First-principles data

near-interface H interstitial in GeO$_{2}$/Ge(111), 2.2 Å from interface 1 in a-GeO$_{2}$, bonded to 1 O for q = +1 and to 1 O for q = -1
functional: HISS
remark: one site in one model; one charge is only metastable; includes a wider rearrangement of the stack; the H stays a proton, with its electrons on the stack's own atoms; the same calculation in HSE06 missed its lab check
transition level above valence band of Ge (+1/-1): 0.94 eV

V_O defect in the interface region of SiO$_{2}$ on Ge(001), a-SiO$_{2}$ side, 5.3 Å from interface 2, site with 2 Si nearest neighbors
functional: DFT-r2SCAN
remark: one site in one model; one charge is only metastable; the same calculation in HSE06 missed its lab check
transition level above valence band of Ge (+2/+1): -0.93 eV
transition level above valence band of Ge (+2/0): -2.00 eV
transition level above valence band of Ge (+1/0): -3.07 eV

V_Ge near the HfO$_{2}$/Ge(001) interface, 3.2 Å inside the Ge from Ge/HfO$_{2}$ interface 1 (top (001) face of Ge), site with 4 bonds to Ge
functional: DFT-HSE06
remark: one site in one model; a metastable level; includes a wider rearrangement of the stack; not converged with the cell's size; this method missed its lab check
transition level above valence band of Ge (0/-1): 0.38 eV
transition level below conduction band of Ge (0/-1): 0.28 eV
transition level above valence band of amorphous HfO2 (0/-1): 2.23 eV
transition level below conduction band of amorphous HfO2 (0/-1): 3.32 eV